DFT results

Task: estimate the r2SCAN+rVV10 result for GaBr3 adsorbed on α-cristobalite SiO2(101) with 4.9 single silanols per nm² (coverage 0.61 per nm², intact).
Answer: shortest bond from adsorbate Ga to surface O 2.01 Å, shortest hydrogen bond (O-H···Br, from the surface's H to the acceptor) 2.44 Å and largest change in Br-Ga bond length on adsorption 0.060 Å